Computed values

Task: estimate the r²SCAN+U result for O12 P3 V2(01-12) (#148).
Answer: adsorption energy of H -2.20 eV